BaSrZrSnO6 [F-43m] by PBE (remark: doubtful: the cell and its end members may not have kept one structure) -> ΔH_mix relative to Ba2ZrSnO6 (Fm-3m) and Sr2ZrSnO6 (Fm-3m) 3.399 meV per atom